We ran r²SCAN-D4//ωB97X-D3(BJ) on the Ga(OH)2⁺ + H + 2e⁻ channel in electron ionization of gaseous GaH(OH)2 (remark: not checked against measurements) and found that its thermochemical threshold energy at 0 K is 11.15 eV.
When the gas-phase dissociative ionization e⁻ + RhCp(CO) → Rh(CO)⁺ + Cp + 2 e⁻ is calculated with B2GP-PLYP-D3(BJ)//ωB97X-D3(BJ) (remark: not checked against measurements; a ground state's spin is unsure), the thermochemical threshold energy at 0 K is 11.15 eV.
When the gas-phase dissociative ionization e⁻ + Ni(CO)3(NCMe) → Ni(CO)2(NCMe)⁺ + CO + 2 e⁻ (NCMe: acetonitrile) is calculated with PBE0-D3(BJ)//ωB97X-D3(BJ) (remark: not checked against measurements; the double hybrid and the other functionals disagree), the thermochemical threshold energy at 0 K is 7.47 eV.
When ion-pair production in the gas phase (e + Rh(CO)(NH3) → CO⁺ + Rh(NH3)⁻ + e) is calculated with B2GP-PLYP-D3(BJ)//ωB97X-D3(BJ) (remark: not checked against measurements; spin-contaminated), the thermochemical threshold energy at 0 K is 16.88 eV.
We ran PBE0-D3(BJ)//ωB97X-D3(BJ) on dissociative electron attachment to gas-phase RuClBr yielding Cl⁻ and RuBr (remark: not checked against measurements) and found that its thermochemical threshold energy at 0 K is 0.39 eV.
We ran PBE0-D3(BJ)//ωB97X-D3(BJ) on the gas-phase dissociative electron attachment e⁻ + Ga(tBu) → Ga + tBu⁻ (remark: not checked against measurements) and found that its thermochemical threshold energy at 0 K is 2.28 eV.
When the gas-phase dissociative ionization e⁻ + TiCp(NH2)3 → TiCp(NH2)2⁺ + NH2 + 2 e⁻ is calculated with B2GP-PLYP-D3(BJ)//ωB97X-D3(BJ) (remark: not checked against measurements), the thermochemical threshold energy at 0 K is 9.36 eV.
When the MoCl2Br⁻ + Cl dissociation channel of electron attachment to an isolated MoCl3Br molecule is calculated with r²SCAN-D4//ωB97X-D3(BJ) (remark: not checked against measurements), the thermochemical threshold energy at 0 K is 1.28 eV.
When dissociative ionization of gaseous BH2(OH) to BH2⁺ + OH + 2e⁻ by electron impact is calculated with CCSD(T)//ωB97X-D3(BJ) (remark: not checked against measurements), the thermochemical threshold energy at 0 K is 14.69 eV.
We ran ωB97M-V//ωB97X-D3(BJ) on the gas-phase dissociative electron attachment e⁻ + TeH(CF3) → Te(CF3)⁻ + H (remark: not checked against measurements) and found that its thermochemical threshold energy at 0 K is 0.11 eV.
We ran B2GP-PLYP-D3(BJ)//ωB97X-D3(BJ) on the gas-phase dissociative electron attachment e⁻ + WI6 → WI5 + I⁻ (remark: not checked against measurements; the neutral has a lower form) and found that its thermochemical threshold energy at 0 K is -1.74 eV.
We ran PBE0-D3(BJ)//ωB97X-D3(BJ) on the gas-phase ion-pair formation e⁻ + PEt → P⁻ + C2H5⁺ + e⁻ (remark: not checked against measurements) and found that its thermochemical threshold energy at 0 K is 10.05 eV.
When the gas-phase dissociative electron attachment e⁻ + Ti(iPr)(OMe)3 → Ti(iPr)(OMe)2⁻ + OCH3 is calculated with B2GP-PLYP-D3(BJ)//ωB97X-D3(BJ) (remark: not checked against measurements; a ground state's spin is unsure), the thermochemical threshold energy at 0 K is 4.51 eV.
When the gas-phase ion-pair formation e⁻ + MoCpH(CO)3 → MoH(CO)3⁺ + Cp⁻ + e⁻ is calculated with ωB97M-V//ωB97X-D3(BJ) (remark: not checked against measurements), the thermochemical threshold energy at 0 K is 10.35 eV.
We ran ωB97M-V//ωB97X-D3(BJ) on dissociative ionization of gaseous ZnCl(NC4H8) to ZnCl⁺ + NC4H8 + 2e⁻ by electron impact (ligand: pyrrolidino) (remark: not checked against measurements) and found that its thermochemical threshold energy at 0 K is 11.66 eV.
We ran ωB97M-V//ωB97X-D3(BJ) on the gas-phase dissociative electron attachment e⁻ + SnH(OMe)3 → Sn(OMe)3⁻ + H (remark: not checked against measurements) and found that its thermochemical threshold energy at 0 K is -0.13 eV.
When Zn–Br bond cleavage on electron attachment to gas-phase ZnBr giving Br⁻ and neutral Zn is calculated with PBE0-D3(BJ)//ωB97X-D3(BJ) (remark: not checked against measurements), the thermochemical threshold energy at 0 K is -1.51 eV.
When the Si(NH2)⁺ + F + 2e⁻ channel in electron ionization of gaseous SiF(NH2) is calculated with PBE0-D3(BJ)//ωB97X-D3(BJ) (remark: not checked against measurements), the thermochemical threshold energy at 0 K is 13.07 eV.
When the gas-phase dissociative ionization e⁻ + Ge(CH2Ph)Cl3 → GeCl3⁺ + CH2Ph + 2 e⁻ is calculated with ωB97M-V//ωB97X-D3(BJ) (remark: not checked against measurements), the thermochemical threshold energy at 0 K is 11.34 eV.
We ran CCSD(T)//ωB97X-D3(BJ) on the gas-phase dissociative ionization e⁻ + HfMe → Hf + CH3⁺ + 2 e⁻ (remark: not checked against measurements; an atom's spin-orbit lowering may be too small) and found that its thermochemical threshold energy at 0 K is 12.77 eV.
We ran PBE0-D3(BJ)//ωB97X-D3(BJ) on the gas-phase dissociative ionization e⁻ + SiCl(OMe)2 → Si(OMe)2 + Cl⁺ + 2 e⁻ (remark: not checked against measurements) and found that its thermochemical threshold energy at 0 K is 15.86 eV.
When the gas-phase ion-pair formation e⁻ + InMe2(acac) → InMe(acac)⁺ + CH3⁻ + e⁻ (acac: acetylacetonato) is calculated with B2GP-PLYP-D3(BJ)//ωB97X-D3(BJ) (remark: not checked against measurements), the thermochemical threshold energy at 0 K is 8.55 eV.
We ran CCSD(T)//ωB97X-D3(BJ) on the gas-phase reaction e + ZnI → Zn⁺ + I + 2e (remark: not checked against measurements) and found that its thermochemical threshold energy at 0 K is 10.39 eV.
We ran PBE0-D3(BJ)//ωB97X-D3(BJ) on the gas-phase dissociative electron attachment e⁻ + Ir(Me-amd)(CO) → Ir(CO) + Me-amd⁻ (Me-amd: N,N'-dimethylacetamidinato) (remark: not checked against measurements) and found that its thermochemical threshold energy at 0 K is 1.93 eV.
We ran PBE0-D3(BJ)//ωB97X-D3(BJ) on the gas-phase dissociative ionization e⁻ + AlMe2(SH) → AlMe(SH) + CH3⁺ + 2 e⁻ (remark: not checked against measurements) and found that its thermochemical threshold energy at 0 K is 13.35 eV.
When the gas-phase dissociative electron attachment e⁻ + Sn(tBu)(NMe2)2 → Sn(tBu)(NMe2) + NMe2⁻ is calculated with B2GP-PLYP-D3(BJ)//ωB97X-D3(BJ) (remark: not checked against measurements), the thermochemical threshold energy at 0 K is 0.71 eV.
When the gas-phase dissociative electron attachment e⁻ + GeCl3(OtBu) → GeCl2(OtBu) + Cl⁻ is calculated with B2GP-PLYP-D3(BJ)//ωB97X-D3(BJ) (remark: not checked against measurements), the thermochemical threshold energy at 0 K is 0.34 eV.
We ran B2GP-PLYP-D3(BJ)//ωB97X-D3(BJ) on the gas-phase ion-pair formation e⁻ + CH3CHFCH3 → iPr⁺ + F⁻ + e⁻ (parent molecule: 2-fluoropropane) (remark: not checked against measurements) and found that its thermochemical threshold energy at 0 K is 8.79 eV.
When the ReOF2⁻ + O dissociation channel of electron attachment to an isolated ReO2F2 molecule is calculated with PBE0-D3(BJ)//ωB97X-D3(BJ) (remark: not checked against measurements; a ground state's spin is unsure), the thermochemical threshold energy at 0 K is 4.02 eV.
We ran r²SCAN-D4//ωB97X-D3(BJ) on the gas-phase dissociative ionization e⁻ + GaMe3(NHMe2) → GaMe3⁺ + HNMe2 + 2 e⁻ (remark: not checked against measurements) and found that its thermochemical threshold energy at 0 K is 9.23 eV.
We ran ωB97M-V//ωB97X-D3(BJ) on the AlH⁻ + H dissociation channel of electron attachment to an isolated AlH2 molecule (remark: not checked against measurements) and found that its thermochemical threshold energy at 0 K is 1.87 eV.
We ran PBE0-D3(BJ)//ωB97X-D3(BJ) on dissociative electron attachment to gas-phase AlCl(OSiH3) yielding Cl⁻ and Al(OSiH3) (remark: not checked against measurements) and found that its thermochemical threshold energy at 0 K is -0.45 eV.